Simulation summary

rhombohedral BaGeN [R-3m]
functional: DFT-PBEsol
lowest ω_opt(Γ) (< 0 if imaginary): -45.95 cm-1